Computed values

MgI2O6 (P3), neutral O vacancy (next to 1 I and 1 Mg), 27-atom cell, from the pure elements / PBE+D3(BJ) (remark: doubtful) / formation energy: 2.05 eV